Calculations on gold thallium selenide (AuTlSe<sub>2</sub>) [I-4m2] with DFT-PBEsol yield a density of states within about 0.2 eV of the Fermi energy of 0.701 states/eV per atom and a mean Fermi velocity ⟨v<sub>F</sub>⟩ of 4.351 10⁵ m/s.
Calculations on YCoGa5 [P4/mmm] (at 1.5 GPa) with DFT-PBE yield a density of states within about 0.2 eV of the Fermi energy of 0.287 states/eV per atom.